Task: estimate the PET-OMAD-S (machine-learned potential) result for SiGe5 (space group I-4m2) (at 4.5 GPa).
Answer: volume 21.0 Å³ per atom

Q: What does PET-OMat-S (machine-learned potential) give for Fe3SeO6 (space group R3)?
A: The lowest optical phonon at the zone centre (negative if imaginary) is 124.6 cm⁻¹.

Task: estimate the LDA result for ZnCdTe2 (space group P-4m2) (at 4.5 GPa).
Answer: volume 27.4 Å³ per atom

Task: estimate the LDA result for Ba4Bi3 (space group I-43d) (fixed Sr4Bi3 cell).
Answer: mean distance to the nearest neighbour 3.364 Å and mean distance from the Ba site to its 9 nearest neighbours 3.537 Å